{"compound": "ordered LiMg0.5Hg0.5", "space_group": "Fm-3m, No. 225", "method": "PET-MAD-S 1.6 (machine-learned potential)", "lowest optical phonon frequency at Γ (imaginary shown as negative) [cm^-1]": 118.0}
{"compound": "ordered AlP0.5Sb0.5", "space_group": "R3m, No. 160", "system": "pressurized to 2 GPa", "method": "RPBE", "lowest optical phonon frequency at Γ (imaginary shown as negative) [cm^-1]": 73.30}
{"compound": "C", "system": "isolated sheet, in-plane strain: +0.8%, biaxial", "method": "WC", "lowest optical phonon frequency at Γ (imaginary shown as negative) [cm^-1]": 878.5}
{"compound": "ordered Sn0.375Si0.625", "space_group": "P-43m, No. 215", "system": "uniaxial [111] strain of +2.4%, laterally clamped", "method": "GFN1-xTB (tight binding)", "lowest optical phonon frequency at Γ (imaginary shown as negative) [cm^-1]": 41.52}
{"compound": "ordered AlSe0.5S0.5", "system": "isolated sheet", "method": "MACE-MPA-0 (machine-learned potential)", "lowest optical phonon frequency at Γ (imaginary shown as negative) [cm^-1]": 106.7}
{"compound": "LuYIn2O6", "space_group": "Imm2", "method": "GGA-PBEsol", "lowest optical phonon frequency at Γ (imaginary shown as negative) [cm^-1]": -128.8, "mean clamped-ion dielectric constant": 4.645, "mean long-wavelength refractive index": 2.155}
{"compound": "In2 Ni1", "space_group": "Fm-3m, No. 225", "method": "AM05", "lowest optical phonon frequency at Γ (imaginary shown as negative) [cm^-1]": 141.7}
{"compound": "Co1 Ir2 Ru3", "space_group": "C2/m, No. 12", "method": "PET-OMat-S (machine-learned potential)", "lowest optical phonon frequency at Γ (imaginary shown as negative) [cm^-1]": 105.1}
{"compound": "C3 Hf1 V1 W1", "space_group": "P-3m1, No. 164", "system": "pressurized to 15 GPa", "method": "MACE-MPA-0 (machine-learned potential)", "lowest optical phonon frequency at Γ (imaginary shown as negative) [cm^-1]": 74.80}
{"compound": "SiGe", "space_group": "P-6m2", "system": "+1.6% uniaxial strain along [11-20], other dimensions held", "method": "Tersoff (force field)", "lowest optical phonon frequency at Γ (imaginary shown as negative) [cm^-1]": 83.22}
{"compound": "Si13 Sn1", "space_group": "R3, No. 146", "method": "PET-OMAD-S (machine-learned potential)", "lowest optical phonon frequency at Γ (imaginary shown as negative) [cm^-1]": 99.48}
{"compound": "Ca5 O1 Se4", "space_group": "I4/mmm, No. 139", "method": "SevenNet-l3i5 (machine-learned potential)", "lowest optical phonon frequency at Γ (imaginary shown as negative) [cm^-1]": -165.7}
{"compound": "ordered HgS0.5Se0.5", "space_group": "P3m1, No. 156", "system": "biaxially strained by -1.5% in the (0001) plane", "method": "GGA-PBE", "lowest optical phonon frequency at Γ (imaginary shown as negative) [cm^-1]": 21.85}
{"compound": "Fe1 Ge2 O6 Ta1", "space_group": "P4/mmm, No. 123", "method": "PET-OMat-S (machine-learned potential)", "lowest optical phonon frequency at Γ (imaginary shown as negative) [cm^-1]": -265.6}
{"compound": "trigonal Te", "space_group": "P3121, No. 152", "method": "r2SCAN+rVV10", "lowest optical phonon frequency at Γ (imaginary shown as negative) [cm^-1]": 87.67}
{"compound": "rutile GeO2", "space_group": "P42/mnm, No. 136", "system": "uniaxial [001] strain of +2%, laterally clamped", "method": "GGA-PBEsol", "lowest optical phonon frequency at Γ (imaginary shown as negative) [cm^-1]": 158.7}
{"compound": "Hf5 N8 Si1", "space_group": "R-3m, No. 166", "method": "PET-MAD-S 1.6 (machine-learned potential)", "lowest optical phonon frequency at Γ (imaginary shown as negative) [cm^-1]": 57.34}
{"compound": "Al1 Ga1 N3 Y1", "space_group": "C2/m, No. 12", "method": "PET-OMAD-S (machine-learned potential)", "lowest optical phonon frequency at Γ (imaginary shown as negative) [cm^-1]": -28.36}
{"compound": "Ga1 Te1", "space_group": "R3m, No. 160", "method": "PET-MAD-S 1.6+D3(BJ) (machine-learned potential)", "lowest optical phonon frequency at Γ (imaginary shown as negative) [cm^-1]": 48.45}
{"compound": "Li8 O6 Sn1", "space_group": "P63cm, No. 185", "method": "DFT-LDA", "lowest optical phonon frequency at Γ (imaginary shown as negative) [cm^-1]": 96.36}
{"compound": "ordered Hf0.5Ti0.5O2", "space_group": "I-4m2, No. 119", "method": "GGA-PBEsol", "remark": "doubtful", "lowest optical phonon frequency at Γ (imaginary shown as negative) [cm^-1]": -123.6}
{"compound": "Ge1 O4 Zr1", "space_group": "P-4m2, No. 115", "method": "GGA-PBE", "lowest optical phonon frequency at Γ (imaginary shown as negative) [cm^-1]": 64.21}
{"compound": "La2 O6 Sc1 Y1", "space_group": "P21/c, No. 14", "method": "MACE-MPA-0 (machine-learned potential)", "lowest optical phonon frequency at Γ (imaginary shown as negative) [cm^-1]": 81.60}
{"compound": "N2 Nb1 Zr1", "space_group": "P4/mmm, No. 123", "system": "uniaxial [110] strain of -2%", "method": "PET-OMat-S (machine-learned potential)", "lowest optical phonon frequency at Γ (imaginary shown as negative) [cm^-1]": -69.76}